- near-interface oxygen vacancy in a-Al2O3/a-InGaZn4O7, interface 2, depth 5.0 Å into a-InGaZn4O7, CN(Ga) = 1, CN(In) = 3, CN(Zn) = 1: HSE06 hybrid DFT (remark: one site in one model; shallow levels aren't counted; a lower structure may be missing) thermodynamically stable charge state with E_F at the valence band maximum of amorphous InGaZn4O7 2 e, thermodynamically stable charge state for E_F at the a-InGaZn4O7 CBM 0.00 e